First-principles data

At the GGA-PBEsol level, CrRu2 [C2/m] shows a N(E) within ~0.2 eV of E_F of 1.023 states/eV per atom, a Hill shear modulus of 158.5 GPa, a modulus of elasticity (Hill average) of 407.4 GPa, a Poisson's ratio ν_H in the Hill approximation of 0.285, a longitudinal sound velocity v_l (polycrystalline) of 6.908 km/s and an isotropic aggregate V_S of 3.786 km/s.